We ran GGA-PBE on GaAl2AsSb2 (space group Pm) and found that its shortest distance from As to its first shell of neighbours is 2.492 Å and its longest distance from As to its first shell of neighbours is 2.571 Å. We ran LDA on arsenopyrite (iron arsenic sulfide) and found that its shortest distance from As to its first shell of neighbours is 2.331 Å and its longest distance from As to its first shell of neighbours is 2.380 Å. We ran r²SCAN on In6AlPAs6 (space group Cm) and found that its shortest distance from As to its first shell of neighbours is 2.466 Å and its longest distance from As to its first shell of neighbours is 2.651 Å. We ran GGA-PBEsol on ordered GaP0.4As0.4Sb0.2 (space group Cm) and found that its shortest distance from As to its first shell of neighbours is 2.442 Å and its longest distance from As to its first shell of neighbours is 2.467 Å. We ran GGA-PBEsol on B3NPAs (space group Cm) and found that its shortest distance from As to its first shell of neighbours is 1.921 Å and its longest distance from As to its first shell of neighbours is 2.084 Å. We ran r²SCAN on ordered Ga0.25Al0.75Sb0.5As0.5 (space group Pm) and found that its shortest distance from As to its first shell of neighbours is 2.464 Å and its longest distance from As to its first shell of neighbours is 2.507 Å. When AgCuMn2As2 (space group Pm) is calculated with GGA-PBE, the shortest distance from As to its first shell of neighbours is 2.416 Å and the longest distance from As to its first shell of neighbours is 2.856 Å. We ran rev-vdW-DF2 on MnMoAs2Cl2 (space group Cm) and found that its shortest distance from As to its first shell of neighbours is 2.374 Å and its longest distance from As to its first shell of neighbours is 2.517 Å. When ordered Al0.5Ga0.5P0.5As0.25Sb0.25 (space group Cm) is calculated with GGA-PBEsol, the shortest distance from As to its first shell of neighbours is 2.415 Å and the longest distance from As to its first shell of neighbours is 2.476 Å. When In5AlP4As2 (space group Cm) is calculated with GGA-PBEsol, the shortest distance from As to its first shell of neighbours is 2.468 Å and the longest distance from As to its first shell of neighbours is 2.608 Å. We ran r²SCAN on ordered Na0.5Li0.5Sn2As2 (space group P2/m) and found that its shortest distance from As to its first shell of neighbours is 2.680 Å and its longest distance from As to its first shell of neighbours is 3.021 Å. We ran GGA-PBE on LiCa4GaAs4 (space group Cm) and found that its shortest distance from As to its first shell of neighbours is 2.479 Å and its longest distance from As to its first shell of neighbours is 3.113 Å. When GaAl3As4 (space group Pm) is calculated with GGA-PBE, the shortest distance from As to its first shell of neighbours is 2.477 Å and the longest distance from As to its first shell of neighbours is 2.498 Å. When Au2AsPO8 (space group C2) is calculated with GGA-PBE, the shortest distance from As to its first shell of neighbours is 1.732 Å and the longest distance from As to its first shell of neighbours is 1.737 Å. When Al4As3Sb (space group Cm) is calculated with GGA-PBE, the shortest distance from As to its first shell of neighbours is 2.464 Å and the longest distance from As to its first shell of neighbours is 2.524 Å.